r2SCAN+rVV10 run on non-crystalline La2Si2O7, one Ne atom, at one cell's bottleneck, centred 1.87 Å from the nearest atom of the undisturbed glass, closest contact Ne to O 2.37 Å (remark: not checked against measurements; a learned potential made the glass; bonds of the glass change; the gas only turns or shifts at the saddle; counted from a lower form of the glass; a structure isn't fully relaxed; the top is approximate, as no saddle converged) finished: percolation barrier for diffusion through the glass, measured from the deepest site = 1.37 eV
PBEsol ΔSCF on r2SCAN+rVV10 geometries run on α-cristobalite SiO2(101) surface with 4.9 single silanol groups per nm², N atom (bonded to 2 C and Mg; accepting an H bond from O; one of 4 alike) of intact adsorbed bis(N,N'-diisopropylacetamidinato)magnesium, coverage 0.61 per nm² (remark: not checked against measurements; at best metastable, as a reacted form is lower) finished: core-level N 1s binding-energy shift (relative to N bonded to 2 C and Mg in gaseous Mg(iPr-amd)2) = 0.43 eV
RPBE//rev-vdW-DF2 run on RuCp2 adsorbed on Ru(10-15) precovered with 8.9 O per nm², 1.69 nm² cell (remark: the same calculation in rev-vdW-DF2 missed its lab check on clean surfaces; the layer rearranges into a higher form than its reference, and a lower one may exist; an adsorbate's ring lies on the surface, and has nearly left its metal; the layer has a lower arrangement that the search missed; the search may have missed a lower arrangement of the layer) finished: adsorption energy E_ads (negative = bound) = 1.15 eV
r2SCAN ΔSCF run on beta-Ga2O3 [C2/m], aluminum-for-gallium substitution next to a tin-for-gallium substitution (AlGa–SnGa), charge +1, on the Ga site with 6 O at 1.94 to 2.07 Å, atom: O with 2 Ga at 1.90 to 2.07 Å, 1 Al at 2.05 Å and 1 Sn at 2.11 Å, 2.1 Å from the defect (remark: such values missed their lab check) finished: O 1s BE shift referenced to the same crystallographic site in the pristine host = 0.74 eV, O 1s XPS chemical shift vs. the mean of all oxygen sites in the defect-free crystal = 0.84 eV, initial-state component of the oxygen 1s XPS chemical shift, referenced to the same crystallographic site in the defect-free host = 0.67 eV, ΔEB(O 1s) due to final-state effects (vs. the same site in the pristine host) = 0.07 eV
r²SCAN run on cuprite Cu2O, hydrogen interstitial (H_i), charge +1, Cs symmetry, local vibrational mode: the 6th highest of 6 found about its light atoms, mostly of atoms other than the defect's H, in a phonon gap (remark: its lab check passed, but had no case like this; the structure may be metastable in r2SCAN) finished: ν_harm = 410 cm-1, harmonic vibrational frequency of the deuterated defect (H → D) = 403 cm-1, ¹⁸O-labelled mode wavenumber in the harmonic approximation (label replacing one ¹⁶O at 0.98 Å from the H of the defect) = 397 cm-1
r2SCAN with a full core hole run on amorphous Ga-Zn-O with Ga:Zn = 1:5, O atom (of a hydroxyl; neighbours Zn at 2.00 Å (which has 4 O), Zn at 2.11 Å (4 O), Zn at 2.14 Å (4 O); H at 0.972 Å; 0.97 Å from the defect) at interstitial H (charge +1; as a hydroxyl; nearest metals Zn at 2.4 Å, Zn at 2.5 Å, Zn at 2.5 Å, Zn at 2.6 Å and Zn at 2.6 Å), 1 eV broadening, energy scale calibrated to ZnO's measured peak (remark: not checked against measurements; a learned potential made the glass) finished: oxygen K-edge photoabsorption cross section at peak 1 of 3 = 1.12 Mb, σ_abs at O K-edge peak 2 of 3 = 1.28 Mb, absolute height of the 3rd of 3 oxygen K-edge absorption peaks = 0.39 Mb
r2SCAN on HSE06 geometries run on diamond (C), substitutional nitrogen dopant next to a substitutional silicon dopant (NC–SiC), charge 0, spin 1/2, about Cs symmetry, nucleus: C with 4 C at 1.53 to 1.55 Å, 2.35 Å from the atom with the most spin (remark: in a test radical the isotropic part was over 25% off the all-electron value) finished: A_iso(¹³C) = 28.6 MHz, anisotropic ¹³C HFC A_aniso (A∥ = A_iso + 2A_aniso) = 2.35 MHz
G0W0@ωB97X-D3(BJ)//ωB97X-D3(BJ) run on gaseous MgH(NHMe), name: hydrido(methylamido)magnesium (remark: not checked against measurements) finished: BE of occupied level 8 (levels counted from the highest, degeneracies grouped) = 25.9 eV